Sc2GaAlN4 in P4/mmm, no. 123, under biaxial strain of +2.4% in the (001) plane, other dimensions fixed | rev-vdW-DF2 | calculated minimum vertical band gap: 0.627 eV